- Ga3AlN4 in P21/m: HSEsol V/N 11.7 A^3/atom
- Bi4SeS2 in R-3m: r2SCAN+rVV10 V/N 29.1 A^3/atom
- ZrSe in I41md: DFT (r2SCAN) V/N 20.1 A^3/atom
- Lu2BiO2 in P-3m1: r2SCAN+rVV10 V/N 18.1 A^3/atom
- Gd4Lu2Al9SiO23N in C2: DFT (r2SCAN) V/N 10.9 A^3/atom
- LaTi26Tc27 in Pm-3m: DFT (r2SCAN) V/N 14.9 A^3/atom
- La2Hf2O5S2 in I4/mmm: DFT (r2SCAN) V/N 17.8 A^3/atom
- Ca7Al4Ge6 in Cmmm: DFT (r2SCAN) V/N 24.1 A^3/atom